Calculated properties

a free-standing (111) film of 3 cation layers cut from polar orthorhombic (Pca21) ZrO2, polar axis c, with 4 × (O replaced by 2 F) on each face per 46 Å² cell
functional: r2SCAN+rVV10
remark: not checked against measurements; it may have no barrier to the lower form; only metastable; the k-mesh can miss a band edge
ionisation energy E_I on the P+ side: 9.46 eV
ionisation potential at the negatively polarised face: 9.97 eV
electron affinity E_vac − E_C on the side with positive bound polarization charge: 4.76 eV
depth of the conduction band minimum below the vacuum level of the negative polar face: 5.27 eV
calculated band gap (counting any surface states): 4.70 eV

isolated slab with 8 metal-atom layers built from bulk ferroelectric Pca21 HfO2 in the (101) orientation, spontaneous polarization along c, positive termination takes up 1 OH⁻ and negative termination 1 H⁺, both per 36 Å²
functional: one-shot HSE06 on r2SCAN+rVV10 orbitals and geometries
remark: this method missed its lab check; sensitive to the arrangement of H; the k-mesh can miss a band edge
ionisation energy from the bulk band edge (polarisation's positive face): 7.12 eV
ionization energy from the bulk VBM at the negative polar surface: 6.92 eV

a free-standing (210) film of 5 cation layers cut from antipolar orthorhombic (Pbca) Hf0.5Zr0.5O2, indexed on a 10.0 × 5.2 × 5.1 Å cell, Hf and Zr in alternate planes, bare
functional: one-shot HSE06 on r2SCAN+rVV10 orbitals and geometries
remark: not checked against measurements; the k-mesh can miss a band edge
higher of the two faces' vacuum levels minus the valence band edge energy: 6.34 eV
IP (surface with the lower vacuum level): 6.14 eV
EA (higher-vacuum-level surface): 1.51 eV
EA (lower-vacuum-level face): 1.31 eV
calculated band gap (counting any surface states): 4.83 eV

free-standing (100)-cut slab of CaF₂-type CeO2 (Fm-3m) containing 3 cation planes, zero adsorbate coverage
functional: one-shot HSE06 on r2SCAN+rVV10 orbitals and geometries
remark: this method missed its lab check; the k-mesh can miss a band edge
depth of the bulk valence band maximum below the average of the two surface vacuum levels: 8.03 eV

a free-standing (100) film of 6 cation layers cut from θ (C2/m) Al2O3, indexed on a 11.8 × 2.9 × 5.6 Å cell, at +2% biaxial strain, bare
functional: r2SCAN+rVV10
remark: not checked against measurements; the k-mesh can miss a band edge
ionization energy averaged over both surfaces: 7.04 eV
depth of the conduction band minimum below the vacuum level, averaged over both faces: 2.07 eV
calculated band gap (counting any surface states): 4.96 eV

free-standing (0001) film of 8 cation layers cut from layered hexagonal (P63/mmc) ZnO, indices defined for lattice constants 3.4, 3.4, 4.4 Å, nothing adsorbed
functional: one-shot HSE06 on r2SCAN+rVV10 orbitals and geometries
remark: not checked against measurements; the k-mesh can miss a band edge
ionization energy averaged over both surfaces: 6.81 eV
depth of the conduction band minimum below the vacuum level, averaged over both faces: 3.87 eV
calculated band gap (counting any surface states): 2.95 eV

unsupported 6-cation-layer slab model of the rutile (P42/mnm) SnO2 (100) surface, 2×1 cell, with 1 × (O replaced by 2 F) on each face per 30 Å² cell
functional: r2SCAN+rVV10
remark: the same calculation in HSE06 missed its lab check; the k-mesh can miss a band edge
depth of the bulk valence band maximum below the average of the two surface vacuum levels: 9.10 eV

unsupported 6-cation-layer slab model of the rutile (P42/mnm) TiO2 (101) surface, 2×1 supercell, 5 H2O adsorbed on each surface per 50 Å² cell
functional: one-shot HSE06 on r2SCAN+rVV10 orbitals and geometries
remark: not checked against measurements; some molecules are loosely bound and turn easily; sensitive to the arrangement of H; the k-mesh can miss a band edge
higher of the two faces' vacuum levels minus the valence band edge energy: 6.91 eV
IP (surface with the lower vacuum level): 6.64 eV